[Buckingham (force field)] orthorhombic TiO2 (titanium dioxide) (space group Pnma, orthorhombic) (remark: doubtful: it relaxed to a cell whose proportions differ from the given one's by over 8%): E − E_anatase = 242.9 meV per atom